Calculated properties

IrCoGa2 [#123]; HSE06 (remark: doubtful: it includes the strain energy of another functional's geometry); formation energy: -0.44 eV per atom
TaWV2C4 [#12]; BEEF-vdW; formation energy: -0.34 eV per atom
Ir3Co4 [#44]; HSE06 (remark: not the ground state; doubtful: it includes the strain energy of another functional's geometry); formation energy: -0.03 eV per atom
Pt3Cu2 [#166]; vdW-DF3-opt1 (remark: doubtful: it includes the strain energy of another functional's geometry); formation energy: -0.12 eV per atom
Pd6PbSb [#123]; WC (remark: doubtful: it includes the strain energy of another functional's geometry); formation energy: -0.30 eV per atom
NiFe3O6 [#65]; PBEsol (remark: not the ground state; doubtful); formation energy: -1.13 eV per atom
Hf2WS2Se4 [#156]; HSE06+D3(BJ) (remark: doubtful: it includes the strain energy of another functional's geometry); formation energy: -1.06 eV per atom
VTi2SiC4 [#156]; SCAN (remark: doubtful: it includes the strain energy of another functional's geometry); formation energy: -0.18 eV per atom
TiW2CrN4 [#156], P3m1-ordered, unlike-pair fraction 4%; PET-OMat-S (machine-learned potential); formation energy: -0.66 eV per atom
Sc4SnSb2Se [#121]; r2SCAN; formation energy: -0.70 eV per atom
Ti2Co2Ag [#127]; PET-OMat-S (machine-learned potential); formation energy: -0.23 eV per atom
V11Fe [#71]; PET-OMat-S (machine-learned potential); formation energy: -0.06 eV per atom
B6As5Sb [#8]; PBEsol; formation energy: 0.08 eV per atom
Co2PtMn [Pmmm]; HSE06 (remark: not the ground state; doubtful: it includes the strain energy of another functional's geometry); formation energy: 0.02 eV per atom
Na2Li2SeTe [P4mm]; r2SCAN; formation energy: -1.27 eV per atom
TaCrIr6 [#123]; MS0 (remark: doubtful: it includes the strain energy of another functional's geometry); formation energy: -0.43 eV per atom